A W-on-Ge substitution in tetragonal Zr3GeO8 (space group I-42m) (1 out of 4) was studied in GGA-PBEsol, where its total magnetic moment per cell equals 2 μB and its largest on-site spin moment equals 0.907 μB.

the (10-10) hexagonal Ga3RuZr2 surface (space group P63/mmc) (4.5 Å thick layer) was studied in vdW-DF3-opt2, where its density of electronic states g(E) within roughly 0.2 eV on either side of the Fermi level equals 1.029 states/eV per atom.

the (110) tetragonal ULaAs2 surface (space group P4/mmm) (5.9 Å thick layer) was studied in HSE (remark: doubtful: it includes the strain energy of another functional's geometry), where its surface energy per unit area equals 0.6 J/m^2.

Within r²SCAN, orthorhombic PbCuK2N6O12 (space group Fmmm) is found to have a largest on-site spin moment of 0.538 μB.

Zn substituting for Au in Cs5AuAs2 (space group R-3m) (1 in 4) was studied in HSE, where its calculated maximum gap around the Fermi energy equals 1.100 eV and its calculated occupied-unoccupied gap equals 0.000 eV.

A neutral Rb vacancy in monoclinic AgRb2Cl7 (space group C2/m) (simulation box of 40 atoms) was studied in HSE, where its total magnetic moment per cell equals 1 μB and its largest on-site spin moment equals 0.140 μB.

hexagonal Ni3V (space group P63/mmc) was studied in r2SCAN+rVV10, where its density of electronic states g(E) within roughly 0.4 eV on either side of the Fermi level equals 0.845 states/eV per atom.

the (010) monoclinic Al2Cs2P2S surface (space group C2/m) (5.9 Å thick layer) was studied in HSE, where its ⟨d_NN⟩ equals 2.586 Å, its slab thickness between the outermost nuclei equals 5.016 Å and its minimum distance between any two atoms equals 2.229 Å.